We ran r²SCAN on an O atom (bonded to 2 Ga and 1 Zn; to 1 Ga and 2 Zn without the defect; 2.53 Å from the defect) at interstitial H (charge -1; as H on metal; nearest metals Zn at 1.6 Å, In at 2.2 Å, Ga at 2.2 Å, Ga at 3.3 Å and Zn at 3.6 Å) in amorphous In-Ga-Zn-O (In:Ga:Zn = 1:2:1) (remark: such values missed their lab check; a learned potential made the glass; usually not the lowest form at this charge; includes a lasting rearrangement of the glass) and found that its C_Q (e²qQ/h) of ¹⁷O is 5.19 MHz and its electric-field-gradient (EFG) asymmetry η is 0.42.
We ran LAK on r²SCAN geometries on bulk GaAs (F-43m) in which 3.12% of the gallium sites are occupied by magnesium (impurity density 6.9×10²⁰ cm⁻³) (periodic neutral impurities, r2SCAN lattice of the undoped host, spin-orbit coupling neglected) (remark: not checked against measurements) and found that its valence band maximum relative to the Fermi level is 0.208 eV and its E_C − E_F is 1.624 eV.
We ran CCSD(T)//PBE0-D3(BJ) on the gas-phase reaction Ni(allyl)(hfac) → Ni(allyl) + hfac (hfac: hexafluoroacetylacetonato) (remark: not checked against measurements; the program warned about an electronic state; a large T1 diagnostic) and found that its BDE_298 is 523.9 kJ/mol.
When a pair of identically oriented InSe monolayers undergoing interlayer slip from AbbA BccB to AbbA CaaC stacking (compressed along the stacking direction at 8 GPa, stacking written bottom first, anions in caps) is calculated with optB86b-vdW (remark: not checked against measurements; sensitive to the choice of valence shells), the E_DW (shear wall, FK model) is 1.371 eV/nm, the E_DW (tensile wall, FK model) is 2.274 eV/nm and the domain wall (DW) width (tensile type, Frenkel-Kontorova estimate) is 2.33 nm.
When one H2 molecule in amorphous phase of TiSi₂O₆ (passing through a ring of 2 Ti, 4 Si and 6 O at one periodic cell's bottleneck, centred 1.94 Å from the nearest atom of the undisturbed structure, closest contact 2.26 Å between H of the gas and O of the glass) is calculated with transition-state theory on r²SCAN+rVV10 (remark: not checked against measurements; a learned potential made the glass; uncertain by an order of magnitude or more; a real film may be far more permeable), the log10 of that cell's dilute-gas permeability in mol/(m s Pa) at 25 °C is -20.1, the log10 of that cell's dilute-gas permeability in mol/(m s Pa) at 200 °C is -17.5, the log10 of that cell's dilute-gas permeability in mol/(m s Pa) at 400 °C is -16.1 and the log10 of that cell's dilute-gas permeability in mol/(m s Pa) at 900 °C is -14.7.
When monoclinic (P21/c) HfO2 with Ba on 3.12% of the cation sites and compensating vacancies on 1.56% of the O sites (clamped to the polar phase's (001) plane at +3% biaxial strain, in its own lowest orientation, one quasi-random Hf31BaO63 cell) is calculated with r²SCAN+rVV10 (remark: not checked against measurements), the short lattice constant of the pseudocubic cell is 5.086 Å, the intermediate pseudocubic lattice parameter is 5.170 Å and the pseudocubic long-axis length is 5.410 Å.
We ran rev-vdW-DF2 on one Nb atom on a substrate-free 1H-NbS₂ single layer with an isolated S vacancy in the upper atomic plane of S (adsorption site on approach from below) and found that its Bader effective charge of Nb, positive for electron loss is 1.22 e, its Hirshfeld spin population of Nb, N↑ − N↓ is 0.00 μB, its M_tot is 0 μB, its shortest Nb-S distance is 2.27 Å and its nearest-neighbour Nb-Nb distance is 2.93 Å.
We ran B2GP-PLYP-D3(BJ)//ωB97X-D3(BJ) on the gas-phase dissociative ionization e⁻ + Ni(CO)(CNMe) → Ni(CNMe)⁺ + CO + 2 e⁻ (CNMe: methyl isocyanide) (remark: not checked against measurements) and found that its 0 K thermochemical threshold energy is 9.56 eV.
When a Zn atom (neighbours O at 2.01, 2.02, 2.03 and 2.47 Å; H at 1.71 Å; nearest metal Zn at 2.81 Å; 1.71 Å from the defect) at interstitial H (charge -1; as H on metal; nearest metals Zn at 1.7 Å, In at 1.9 Å, Zn at 2.9 Å, In at 2.9 Å and In at 3.4 Å) in low-density non-crystalline InGaZnO₄ (mass density 5.53 g/cm³) is calculated with LAK ΔSCF on r²SCAN geometries (remark: not checked against measurements; a learned potential made the glass; usually not the lowest form at this charge; without the cell's charged background, about 0.2 eV higher per unit of positive charge), the core-electron binding energy shift ΔCEBE of Zn 2p from the Zn mean in the defect-free film is 0.56 eV.
When the reaction O-H* + MoO2Cl2 → O-MoO2Cl* + HCl at a full inhibitor layer of ethanol (bound by EtOH + OH* → C2H5O* + H2O; 4.7 per nm²), less one molecule per cell, on amorphous Ta2O5 with 4.7 OH per nm² (1.27 nm² cell, gas at 10 Pa) is calculated with transition-state theory on optB88-vdW//r²SCAN+rVV10 (remark: not checked against measurements; from a constrained structure, not a true saddle; one patch of a glass that a learned potential made; the products lie above the transition state; the slab has a lower form; with estimated vibrations), the log10(net TOF / s⁻¹) at 250 °C, without competing reactions is 3.4, the log10(net TOF / s⁻¹) at 400 °C, without competing reactions is 3.0 and the log10(net TOF / s⁻¹) at 550 °C, without competing reactions is 2.5.
We ran HSE06 ΔSCF on r²SCAN+rVV10 geometries on an O atom (bonded to H and C, and to Hf of the surface; donating an H bond to O) of intact adsorbed acetylacetone (enol) on pristine monoclinic HfO₂(-111) (at a coverage of 0.76/nm²) (remark: not checked against measurements; at best metastable, as a reacted form is lower) and found that its core-level O 1s binding-energy shift (relative to O bonded to H and C in gaseous Hacac) is -0.64 eV.
When V_O with added F near the a-HfO₂/a-InGa₃Zn₂O₈ interface (z = 1.4 Å into amorphous InGa₃Zn₂O₈, with z = 0 at interface 1) is calculated with HSE (remark: one site in one model; includes a wider rearrangement of the stack; a lower structure may be missing; not checked against measurements), the E_b (positive if bound) vs. interstitial F 5.4 Å into amorphous InGa₃Zn₂O₈, E_F at the valence band maximum of amorphous InGa₃Zn₂O₈ is -2.69 eV, the binding energy versus interstitial F 5.4 Å into amorphous InGa₃Zn₂O₈, positive if bound, E_F at the center of the a-InGa₃Zn₂O₈ band gap is 0.17 eV and the binding energy (positive if bound) relative to interstitial F 5.4 Å into the amorphous InGa₃Zn₂O₈, Fermi level at the CBM of amorphous InGa₃Zn₂O₈ is 0.71 eV.
We ran rev-vdW-DF2 on the reaction cod* + O* → cyclo[CH2CH2CHCHCH2CHCHCH]* + OH* on Rh(111) (cod: 1,5-cyclooctadiene) and found that its TS C···H distance (bond cleavage) is 1.42 Å, its hydrogen-oxygen distance in the activated complex (bond being formed) is 1.44 Å, its rigid-slab imaginary frequency at the first-order saddle point, given as a positive number is 1391 cm^-1, its net atomic Bader charges summed over the adsorbate in the transition state is -0.71 e and its E_ZPE(TS) − E_ZPE(IS) is -0.16 eV.
We ran LAK + defect scattering theory on substitutional tin in Nb in Im-3m, No. 229 and found that its Δρ_0/c in the dilute limit is 6.08 μΩ cm per at.%.
We ran r²SCAN on a regular Zn-O bond near the interface of amorphous HfO2 on amorphous InGaZn4O7 (1.9 Å into the amorphous InGaZn4O7 from interface 2, total charge 0, reaction: among the atoms of Zn-O + HF, a step that breaks Zn-O, Zn-F, O-Hf, Hf-O and O-H and forms Zn-F, O-Hf, O-H and Hf-O) (remark: one path at one site in one model; a more direct path may be much lower; may include a change elsewhere in the stack; an end point may not be fully relaxed; not checked against measurements) and found that its E_a,fwd is 1.25 eV and its reverse reaction barrier is 0.85 eV.
When the gas-phase reaction Al(CH3)3 + Si(OH)(OSiH3)3 → Al(OSi(OSiH3)3)(CH3)2 + CH4 (second reactant: a molecular model of a lone silanol; surface modeled: silica) is calculated with PW6B95-D3(BJ)//ωB97X-D3(BJ) (remark: not checked against measurements), the H(TS) − H(separated reactants) at 298 K on the singlet (S = 0) surface is -36.1 kJ/mol.
When an isolated slab with 8 metal-atom layers built from bulk P21/c Hf₀.₅Zr₀.₅O₂ in the (110) orientation (cations ordered in alternating Hf and Zr planes, 2 H₂O per surface, in-plane cell area 38 Å²) is calculated with r²SCAN+rVV10 (remark: not checked against measurements; sensitive to the arrangement of H; the k-mesh can miss a band edge), the mean ionization potential (IP) of the top and bottom surfaces is 5.79 eV, the depth of the conduction band minimum below the vacuum level, averaged over both faces is 1.40 eV and the calculated electronic band gap (counting any surface states) is 4.39 eV.
When a surface Si atom (bonded to O, Si and Ge, and to C of the adsorbate; 1.4 Å below the adsorbate-free surface's top heavy atom) beside reacted InMe3 (split into C2H6In (on Ge and O) and CH3 (on Si)) on Si₀.₅Ge₀.₅(100) slab with one Si-bound OH and one Ge-bound H per dimer, alternating between the two sides of the row (at a coverage of 0.82/nm²) is calculated with r²SCAN ΔSCF on r²SCAN+rVV10 geometries (remark: its lab check passed, but had no case like this; one random arrangement of the alloy; other products may be lower), the E_B(Si 2p3/2) (adsorbate-free surface E_vac = 0, calibrated to one experimental line) is 104.62 eV, the Si 2p3/2 binding energy shift relative to the substrate peak is 0.99 eV, the Si 2p3/2 XPS shift due to initial-state effects, measured from the substrate's own peak is 0.33 eV and the final-state term of ΔE_B(Si 2p3/2) relative to the substrate peak is 0.66 eV.
When the reaction Ni(dmap)2(g) + 2 SiH3Cl(g) → NiSi2(s) + 2 CH3N(CH3)CH2C(CH3)O(g) + 3 H2(g) + 2 HCl(g) (dmap: 1-dimethylamino-2-propoxide) is calculated with rev-vdW-DF2 (remark: this method missed its lab check, putting depositions too far uphill), the reaction energy (electronic) is 1.10 eV, the Gibbs free energy of reaction at 200 °C and 1 bar partial pressure of each gas is -2.20 eV, the Gibbs free energy of reaction at 300 °C and 1 bar partial pressure of each gas is -2.80 eV and the Gibbs free energy of reaction at 400 °C and 1 bar partial pressure of each gas is -3.40 eV.
When carbon substituting for silicon paired with a silicon vacancy in α-quartz SiO₂ (charge 0, C1 symmetry, local vibrational mode: the 4th highest of 5, in a phonon gap) is calculated with r²SCAN (remark: may depend on the cell's size and k-points; may lie within the host's longitudinal optical band), the fraction of the mode's kinetic energy on one O atom 1.39 Å from the defect C atom is 0.06, the fraction of the mode's kinetic energy on one O atom 1.38 Å from the defect C atom is 0.06, the fraction of the mode's kinetic energy on a nearby Si atom (2nd largest contribution among 3 such atoms) is 0.04 and the fraction of the mode's kinetic energy on a nearby Si atom (3rd largest contribution among 3 such atoms) is 0.03.
We ran HSE06 on r²SCAN+rVV10 geometries on polar orthorhombic (Pca21) HfO2 with Ti on 6.25% of the cation sites (stress-free, one quasi-random Hf30Ti2O64 cell, lowest unconstrained path found for polarization reversal in 32 formula units) and found that its calculated electronic band gap (at the transition state) is 4.60 eV.
We ran rev-vdW-DF2 on COH* dissociation into OH* and C* on Pt(111) (remark: this method missed its lab check) and found that its barrier height from the adsorbed reactant to the transition state is 2.00 eV.
When substitutional boron paired with interstitial fluorine in diamond-cubic Ge (at the measured lattice, charge 0, atom: B with 1 F at 1.50 Å and 3 Ge at 2.13 to 2.14 Å, part of the defect) is calculated with PBEsol ΔSCF on r²SCAN geometries (remark: such values missed their lab check, which had only other elements; one k-point can split like atoms by about 0.3 eV), the B 1s core-level binding energy shift relative to substitutional B on the Ge site in charge state -1 is 1.32 eV.
When an ordered monolayer of the amine C18H39N (R-NH2 → RNH2*, R = octadecyl) on bare monoclinic ZrO₂(-111) substrate is calculated with BEEF-vdW on rev-vdW-DF2 geometries (remark: this kind of calculation missed its lab check), the grafting density σ with the lower energy per molecule (tested at 2.25 and 4.51) is 2.25 molecules/nm².
When SiN(C(CH3)(NCH3))(CH3) adsorbed on Co/Si-terminated CoSi(100) is calculated with rev-vdW-DF2, the nearest-neighbour N_ads–Si_surf distance is 1.92 Å, the nearest-neighbour N_ads–Co_surf distance is 2.03 Å, the nearest-neighbour C_ads–Co_surf distance is 2.36 Å, the nearest-neighbour Si_ads–Co_surf distance is 2.33 Å, the shortest Si(adsorbate)–Si(surface) bond length is 2.47 Å and the maximum C-N bond length within the adsorbate is 1.48 Å.
When [0001](10-10) slip in GaAs in P6₃mc, No. 186 (slip between atomic layers separated by 2.31 Å) is calculated with PBEsol on r²SCAN geometries (remark: not checked against measurements; the true top may lie between two points), the unstable stacking fault energy γ_usf with relaxation only normal to the slip plane is 1298 mJ/m².
When an N atom (bonded to N, and to 2 Mo of the surface) of intact adsorbed N2O on half-monolayer (2×1) phase of O in triply coordinated sites on Mo(110) (at a coverage of 0.89/nm²) is calculated with r²SCAN on r²SCAN+rVV10 geometries (remark: at best metastable, as a reacted form is lower), the Bader charge on N in the ground state is -0.61 e, the Q_Bader of N (final state, incl. core-hole charge) is -0.75 e and the screening electrons gained by the adsorbate with the core hole (Bader count, which overstates charge transfer) is 0.91.
We ran HSE on phosphorus substituting for oxygen in alpha-Ga₂O₃ (using elemental reference phases for the atomic chemical potentials) (remark: not checked against measurements) and found that its midgap formation energy is 4.63 eV, its equilibrium charge state for a mid-gap Fermi level is 5 e, its defect formation energy ΔH_D,q (q = +5, E_F = E_V) is -6.96 eV, its defect formation energy ΔH_D,q (q = +4, E_F = E_V) is -4.53 eV, its defect formation energy ΔH_D,q (q = +3, E_F = E_V) is -1.97 eV and its defect formation energy ΔH_D,q (q = +1, E_F = E_V) is 3.88 eV.
We ran ωB97M-V//PBE0-D3(BJ) on the gas-phase reaction AsH2(tBu) → AsH2 + tBu and found that its BDE_298 is 234.2 kJ/mol, its ΔG (298 K, 1 bar) is 179 kJ/mol, its ΔG (500 K, 1 bar) is 143 kJ/mol and its ΔG (700 K, 1 bar) is 107 kJ/mol.
When the homogeneous gas reaction in which SiBr₄ and SiH₃N(CH₃)₂ swap ligands to yield SiBr₃N(CH₃)₂ and SiH₃Br is calculated with r²SCAN-D4//ωB97X-D3(BJ) (remark: not checked against measurements; part of the path wasn't followed, so the barrier may be higher), the H(TS) − H(separated reactants) at 298 K on the singlet (S = 0) surface is 76.7 kJ/mol.
When gaseous MoCl(OMe)⁺ (cation of: chloro(methoxo)molybdenum) is calculated with ωB97M-V//ωB97X-D3(BJ), the ground state multiplicity M is 4.
When Ir(CH₂CHCH₂)(CO)₃* -> Ir(CH₂CCH₂)(CO)₃* + H* on IrSi(011) with Si termination, in the b < a < c setting is calculated with optB88-vdW//rev-vdW-DF2 (remark: this method puts whole depositions too far uphill), the reaction energy for separately adsorbed reactants and products is -0.13 eV.